Computed values

optB88-vdW//rev-vdW-DF2 run on the reaction CH3NH* → CH3N* + H* on Ru(10-11) (remark: not checked against measurements) finished: energy change of the surface reaction, each species adsorbed on its own = -0.72 eV
r²SCAN-D4/SMD//B3LYP-D4 run on NH3-assisted hydrolysis of the B-O bond in B(OH)2-OSi(OH)3 (a borosilicate glass cluster model) in aqueous solution, explicit solvation by 3 further H2O, 1 mol dm⁻³ etchant, by an associative mechanism (remark: this method missed its lab check) finished: Δ‡G at 25 °C (greatest increase from the reactants or any preceding local minimum) = 33.9 kJ/mol, log10 of the per-bond transition state theory rate in s⁻¹ at 25 °C in 1 M etchant = 6.9